## MnTe2V (R-3m, rhombohedral), element: V
PBEsol+U+V results
mean U by linear response: 5.62 eV
mean V to the ligands by linear response: 0.22 eV
d share of the valence-band top by PBEsol+U+V: 6 %